DFT results

Formula  Space group  Case  Method  Remark  Result
acid-base equilibrium Cu(C4H5O6)(H2O)5⁺ = Cu(C4H4O6)(H2O)3⁰ + 2 H2O + H⁺ in aqueous medium  -  ligand, in any protonation state: L-tartrate  PBE0-D3(BJ)/SMD//B3LYP-D4 with no outer waters and a literature proton hydration energy  the same calculation in ωB97M-V/SMD missed its lab check; the method's mean absolute error on like measurements is 4.1 log units  −log K_a at 25 °C -0.8
wurtzite AlN doped with 25% Sc on the cation sites, with the dopants aligned in continuous columns along the c axis  -  supercell of Al36Sc12N48, σ_ij = 0 for all components  HSE06  -  unit-cell parameter a 3.221 Å; c-axis length 4.996 Å
isolated neutral La–W atom pair  -  lowest electronic state found, interaction energy divided by the bare nuclear Coulomb repulsion  scalar-relativistic r2SCAN  not checked against measurements; r2SCAN's free La atom has a configuration that isn't the lowest in CCSD(T); lacks spin-orbit coupling, which matters here  screening function at an interatomic distance of 1.1 Å 0.00348; screening function at an interatomic distance of 1.2 Å 0.00240; screening function at an interatomic distance of 1.3 Å 0.00163; screening function at an interatomic distance of 1.4 Å 0.00108; screening function at an interatomic distance of 1.5 Å 0.000693; screening function at an interatomic distance of 1.6 Å 0.000417
Si  -  vanadium at an interstitial site, charge +1, spin 2, about D2d symmetry, nucleus: Si with 4 Si at 2.33 to 2.41 Å and 1 V at 2.48 Å, 2.48 Å from the atom with the most spin, mean of 4 alike  r2SCAN on HSE06 geometries  the ground state is unsure; the isotropic part lacks core polarization  ²⁹Si Fermi contact term 10.2 MHz; ²⁹Si dipolar hyperfine coupling T (A∥ = a_iso + 2T) -1.83 MHz
AlN(0001), with NH2 on three in four of the top Al atoms and NH3 on the rest, carrying the product of N-H* + Mo(NtBu)2(NMe2)2 → N-Mo(NtBu)2(NMe2)* + HNMe2  -  reaction Mo(NtBu)2(NMe2)* + H2 → MoH(NtBu)(NHtBu)(NMe2)*, 1.00 nm² surface unit cell, gas-phase pressure of 10 Pa  transition-state theory on r2SCAN+rVV10  not checked against measurements; the polar slab has an unscreened field; the precursor's own reaction is doubtful; with estimated vibrations  log₁₀ of the Arrhenius prefactor for the surface reaction starting from the adsorbed state, in s⁻¹, at 250 °C 9.2; log10 of the first-order rate constant for reaction of the adsorbed species, in s⁻¹, at 250 °C -7.7
gaseous AlMe2(NEtMe)  -  name: (ethylmethylamido)dimethylaluminium  CCSD(T)//ωB97X-D3(BJ)  not checked against measurements; the ion is at best metastable  adiabatic electron affinity -0.16 eV; vertical detachment energy of the anion 0.47 eV
clean W(110)  -  dichlorobis(cyclopentadienyl)hafnium adsorbed on a full inhibitor layer of acetylacetone (enol) (bound by Hacac → C5H7O2* + ½ H2; 2.7 per nm²), supercell area of 1.48 nm²  rev-vdW-DF2//r2SCAN+rVV10  not checked against measurements  molecular ΔE_ads (negative for binding) -0.45 eV
1:1 reaction of aqueous [WO4]²⁻ with dissolved C2H5NO2 yielding [WO3(C2H4NO2)(OH)]²⁻  -  ligand, in any protonation state: glycinate  PBE0-D3(BJ)/SMD//B3LYP-D4 with no outer waters  not checked against measurements, and ωB97M-V/SMD's mean absolute error on binding constants is 8.1 log units  logarithmic equilibrium constant log K at 25 °C -2.2
beryllium-doped HfO2 in the polar Pca2_1 phase, Be on 3.12% of cation sites with compensating V_O on 1.56% of O sites  -  (001) thin film under -2% biaxial strain, one quasirandom Hf31BeO63 supercell  r2SCAN+rVV10  -  volume per cation 32.24 Å3; average anion off-centering along the polar direction, relative to the fluorite sites 0.278 Å; average in-plane normal stress, (σ_1 + σ_2)/2, tension positive -9.9 GPa
gas-phase reaction e + Rh(SiH3)(CO) → SiH3⁺ + Rh(CO) + 2e  -  -  CCSD(T)//ωB97X-D3(BJ)  not checked against measurements; some of this molecule's thresholds have a large triples correction  thermodynamic energy threshold E_thr at 0 K 11.08 eV
one Pd atom on free-standing pristine monolayer 1H-MoS2, at 2% biaxial tension  -  -  rev-vdW-DF2 on r2SCAN+rVV10 geometries  the same calculation in r2SCAN+rVV10 missed its lab check  binding strength at the deepest site, measured from the isolated atom (positive if bound) 2.46 eV; E_TS (through-sheet penetration, free atom = 0) 1.75 eV
zinc-blende CdS  F-43m  copper-for-cadmium substitution  r2SCAN with HSE06 band edges + a polaron self-interaction correction  this method missed its lab check on levels  zero-phonon line for electron capture in charge state 0 0.66 eV; reorganization energy for electron capture by the q = 0 defect 0.25 eV; mean phonon energy ħω for electron capture at q = 0 20 meV; lower-bound Huang-Rhys factor for capture of an electron by the defect with charge 0 12.6; classical ΔE_b for nonradiative electron capture at charge 0 0.17 eV; luminescence band width at 300 K for capture of an electron by the defect with charge 0 0.27 eV
amorphous SiO2 with 4.1 OH per 100 Å² of surface  -  reaction O-H* + HfCp2Cl2 → O-Hf(C5H5)Cl2* + CpH (HfCp2Cl2 = dichlorobis(cyclopentadienyl)hafnium) at a full inhibitor layer of (dimethylamino)trimethylsilane (bound by SiMe3(NMe2) + H* → SiC3H9* + C2H7N; 2.8 per nm²), less one molecule per cell,, supercell area of 1.45 nm²  r2SCAN+rVV10  one patch of a glass that a learned potential made; the slab has a lower form  Bader charge on the reacting O atom in the transition state -1.49 e; Bader charge on the reacting H atom in the transition state 0.43 e; Bader charge on the reacting Hf atom in the transition state 2.38 e; Bader charge on the reacting C atom in the transition state -0.20 e
an isolated pair of neutral Mo and Lu atoms  -  lowest electronic state found, spin-unrestricted  scalar-relativistic r2SCAN  -  N_α − N_β at R = 1.4 Å 1; N_α − N_β at R = 1.5 Å 1; N_α − N_β at R = 1.6 Å 1; N_α − N_β at R = 1.8 Å 3; N_α − N_β at R = 2 Å 3
isolated GaN(10-10) slab of 6 cation planes built from the P6_3mc wurtzite phase  -  ε_∥ = +2% (biaxial), no surface passivation  r2SCAN+rVV10  not checked against measurements  effective CN in cation plane 1, numbered from the surface inward and averaged over both faces 3.4; effective CN in cation plane 2, numbered from the surface inward and averaged over both faces 4.0; effective CN in cation plane 3, numbered from the surface inward and averaged over both faces 4.0
a-In–Ga–Zn–O with cation ratio In:Ga:Zn = 1:3:2  -  O atom (bonded to 3 Ga; 2.92 Å from the defect) at interstitial H (charge -1; as a hydroxyl; nearest metals Ga at 2.5 Å, Zn at 2.5 Å, Ga at 2.6 Å, In at 3.0 Å and Zn at 3.4 Å)  r2SCAN  such values missed their lab check; a learned potential made the glass; metals trap two of the electrons, and in HSE06 such forms are almost never as stable as charge +1  ¹⁷O quadrupole coupling constant (C_Q) 5.37 MHz; η (EFG) 0.34
In2S3 (monolayer, structure type α-In2Se3)  -  at -1% biaxial strain, uniform polarization reversal at fixed lattice, starting with the fourfold metal below and sixfold above, s is the path length over all atoms  r2SCAN+rVV10  not checked against measurements  ΔV at s = 2.94 Å (vacuum above minus vacuum below) -0.09 V; ΔV at s = 3.35 Å (vacuum above minus vacuum below) 0.21 V; ΔV at s = 3.76 Å (vacuum above minus vacuum below) 0.64 V; ΔV at s = 4.29 Å (vacuum above minus vacuum below) 1.15 V; ΔV at s = 4.71 Å (vacuum above minus vacuum below) 1.42 V; ΔV at s = 5.22 Å (vacuum above minus vacuum below) 1.62 V
clean Ru(0001)  -  reaction toluidine → C7H8N* + H* (by C-H scission; toluidine = p-toluidine), supercell area of 1.01 nm²  r2SCAN+rVV10  not checked against measurements  ΔE_rxn (separated reactants → adsorbed products) -3.53 eV
vacuum-separated HfO2 (101) slab containing 8 cation planes and constructed from the non-centrosymmetric orthorhombic structure (space group Pca2_1)  -  bulk polarization along c, 1×2 supercell, OH⁻ on the positive termination and H⁺ on the negative one, each at a coverage of 1 per 73 Å² cell  r2SCAN+rVV10  not checked against measurements  percent change in the distance between cation planes 1 and 2 with respect to the bulk (counting from the positively polarized surface) -16.4 %; percent change in the distance between cation planes 2 and 3 with respect to the bulk (counting from the positively polarized surface) 7.3 %; percent change in the distance between cation planes 3 and 4 with respect to the bulk (counting from the positively polarized surface) -0.3 %; percent change in the distance between cation planes 4 and 5 with respect to the bulk (counting from the positively polarized surface) 0.6 %; percent change in the distance between cation planes 5 and 6 with respect to the bulk (counting from the positively polarized surface) 0.0 %; percent change in the distance between cation planes 6 and 7 with respect to the bulk (counting from the positively polarized surface) 6.4 %
the gas-phase reaction AlBr3 + H2S → AlBr2(SH) + HBr  -  -  r2SCAN-D4//PBE0-D3(BJ)  not checked against measurements  ΔH_rxn at 298 K 39.3 kJ mol⁻¹
Ga2O3 in the amorphous state  -  one H2 molecule, static geometry at the minimum-energy site of one simulation cell, centre 2.31 Å from the closest atom of the guest-free glass, closest contact H···O = 2.18 Å  r2SCAN+rVV10  a learned potential made the glass; for the intact gas, which may also react with the glass; a lower site may be missing  maximum guest harmonic frequency in the frozen-host approximation 4350 cm-1; harmonic wavenumber ν̃ of the 2nd highest guest mode in a rigid glass matrix 670 cm-1; 3rd highest harmonic frequency of the guest (host atoms fixed) 560 cm-1; guest harm. vib. freq. (4th highest, glass fixed) 460 cm-1; guest harm. vib. freq. (5th highest, glass fixed) 360 cm-1; guest harm. vib. freq. (6th highest, glass fixed) 250 cm-1
zinc-blende GeSi  -  hydrogen at an interstitial site, ordered host, 1×10²⁰ defects per cm³ in charge state +1, excluding free-carrier scattering  HSE06 (partly with r2SCAN force constants) + T-matrix and Boltzmann transport  the same calculation in r2SCAN missed its lab check on dopants that give free carriers; the real, disordered material conducts heat much less well; rough, as an atom is too loosely held to be harmonic  mean phonon-defect scattering rate at 0.5 THz (force-constant perturbation only) 0.0019 ns⁻¹; mean phonon-defect scattering rate at 1 THz (force-constant perturbation only) 0.033 ns⁻¹; mean phonon-defect scattering rate at 1.5 THz (force-constant perturbation only) 0.27 ns⁻¹; mean phonon-defect scattering rate at 2 THz (force-constant perturbation only) 6.7 ns⁻¹; mean phonon-defect scattering rate at 3 THz (force-constant perturbation only) 46 ns⁻¹; mean phonon-defect scattering rate at 4 THz (force-constant perturbation only) 16 ns⁻¹
interstitial F at the coincidence interface of B20 CoSi(001) with Ti-terminated TiN(111)  -  1.15 nm² of interface per solute atom, surface cell ratio 6:15, relative rotation 0°, residual TiN strain 1.5% / -2.4%  PBEsol  not checked against measurements; an idealized interface, with no sites tried inside the TiN; the interface was relaxed in a higher electronic state  lowest segregation energy relative to an interstitial site in bulk CoSi (negative = favored) -4.92 eV
bare TiN(100)  -  reaction SiMe2(nBu)(NMe2) → C8H20NSi* + H* (by C-H scission, with the H going to the surface's N; SiMe2(nBu)(NMe2) = butyl(dimethylamino)dimethylsilane), 1.16 nm² cell, gas at 10 Pa  transition-state theory on r2SCAN+rVV10  this method missed its lab check on sticking probabilities; crowded by its periodic images; with estimated vibrations  log₁₀ of the Arrhenius prefactor for the surface reaction starting from the adsorbed state, in s⁻¹, at 250 °C 12.3; log10 of the first-order rate constant for reaction of the adsorbed species, in s⁻¹, at 250 °C 2.5